Simulation summary

## ordered InSe$_{0.5}$S$_{0.5}$ (P3m1), nanosheet, layer count 1
PBE+D3(BJ) results
harmonic average of the effective mass of holes over crystal directions: 3.849 m_0

## o-SiP, nanosheet, layer count 1
rev-vdW-DF2 results
harmonic average of the effective mass of holes over crystal directions: 0.443 m_0